DFT results

crystal, system, method, remark, result
aqueous reaction HCl + [Si(OH)3(OGa(OH)3)]⁻ → Si(OH)4 + [GaCl(OH)3]⁻, "undissociated solutes at 1 mol L⁻¹ in pure water, no explicit solvent molecules", r2SCAN-D4/SMD//B3LYP-D4, checked against only a few measurements, ΔG_rxn at 25 °C -56.6 kJ mol⁻¹
reaction HF + Si(OH)3(N(SiH3)2) → SiF(OH)3 + SiH3(NHSiH3) in aqueous solution, "undissociated solutes at 1 mol L⁻¹ in pure water, no explicit solvent molecules", r2SCAN-D4/SMD//B3LYP-D4, checked against only a few measurements; the continuum hydrates HF too weakly, ΔG_rxn at 25 °C -79.3 kJ mol⁻¹
aqueous reaction that forms 2 mol of Ti(OH)3(NH2) from 1 mol each of NH3 and Ti(OH)3(NHTi(OH)3), "undissociated solutes at 1 mol L⁻¹ in pure water, no explicit solvent molecules", DLPNO-CCSD(T)/CBS//B3LYP-D4 plus ωB97M-V/SMD solvation, checked against only a few measurements, ΔG_rxn at 25 °C -88.4 kJ mol⁻¹
[B(OH)3(OOH)]⁻ + H2O2 → [B(OH)2(OOH)2]⁻ + H2O (in water), "undissociated solutes at 1 mol L⁻¹ in pure water, no explicit solvent molecules", DLPNO-CCSD(T)/CBS//B3LYP-D4 plus ωB97M-V/SMD solvation, checked against only a few measurements, ΔG_rxn at 25 °C -12.2 kJ mol⁻¹
reaction H2O2 + Al(OH)2(OAlF(OH)(H2O))(H2O) → AlF(OH)(OOH)(H2O) + Al(OH)3(H2O) in water, "undissociated solutes at 1 mol L⁻¹ in pure water, no explicit solvent molecules", PBE0-D3(BJ)/SMD//B3LYP-D4, checked against only a few measurements, ΔG_rxn at 25 °C 61.0 kJ mol⁻¹
reaction HCl + In(OH)2(OInF2(H2O))(H2O) → InF2Cl(H2O) + In(OH)3(H2O) in water, "undissociated solutes at 1 mol L⁻¹ in pure water, no explicit solvent molecules", LC-ωPBE-D3(BJ)/SMD//B3LYP-D4, checked against only a few measurements, ΔG_rxn at 25 °C -35.0 kJ mol⁻¹
conversion of HOCl and SiH2(SiH3)2 to HCl and SiH2(SiH3)(OSiH3) in an aqueous medium, "undissociated solutes at 1 mol L⁻¹ in pure water, no explicit solvent molecules", DLPNO-CCSD(T)/CBS//B3LYP-D4 plus ωB97M-V/SMD solvation, checked against only a few measurements, ΔG_rxn at 25 °C -408.0 kJ mol⁻¹
conversion of Si(OH)2(CH3)(OSi(OH)3) and H2O into Si(OH)3(CH3) and Si(OH)4 in water, "undissociated solutes at 1 mol L⁻¹ in pure water, no explicit solvent molecules", ωB97M-V/SMD//B3LYP-D4, checked against only a few measurements, ΔG_rxn at 25 °C 4.4 kJ mol⁻¹; electronic energy change of the reaction 22.9 kJ mol⁻¹
conversion of HF and SiF(OH)2(OSiF3) to SiF4 and SiF(OH)3 in an aqueous medium, "undissociated solutes at 1 mol L⁻¹ in pure water, no explicit solvent molecules", LC-ωPBE-D3(BJ)/SMD//B3LYP-D4, checked against only a few measurements; the continuum hydrates HF too weakly, ΔG_rxn at 25 °C -12.2 kJ mol⁻¹
conversion of PH(O)(OCH2CH3)2 and H2O to CH3CH2OH and PH(O)(OH)(OCH2CH3) in an aqueous medium, "undissociated solutes at 1 mol L⁻¹ in pure water, no explicit solvent molecules", LC-ωPBE-D3(BJ)/SMD//B3LYP-D4, checked against only a few measurements, ΔG_rxn at 25 °C -2.2 kJ mol⁻¹
reaction HBr + Ga(OH)2(OGa(OH)2(H2O))(H2O) → GaBr(OH)2(H2O) + Ga(OH)3(H2O) in water, "undissociated solutes at 1 mol L⁻¹ in pure water, no explicit solvent molecules", ωB97M-V/SMD//B3LYP-D4, checked against only a few measurements, ΔG_rxn at 25 °C -35.3 kJ mol⁻¹; electronic energy change of the reaction -31.0 kJ mol⁻¹
aqueous reaction C2H10O3Si3 (SMILES C[Si]1(C)O[SiH2]O[SiH2]O1) + HF → SiF(CH3)2(OSiH2OSiH2OH), "undissociated solutes at 1 mol L⁻¹ in pure water, no explicit solvent molecules", ωB97M-V/C-PCM//B3LYP-D4, checked against only a few measurements, ΔG_rxn at 25 °C -19.7 kJ mol⁻¹